Simulation summary

Within r2SCAN, BiSnPt$_{2}$ (space group P$\bar{6}$m2) is found to have a shear modulus of elasticity of 37 GPa and a Young's modulus of 102 GPa.